Computed values

## Ca5As3 (10-11) surface [No. 193], top layer CaAs, then Ca and, on the other side, top layer Ca, then As
r²SCAN+rVV10 results
avg. surface energy γs: 0.92 J m⁻²
half the trace of the mean surface stress tensor (tensile positive): -0.3 N/m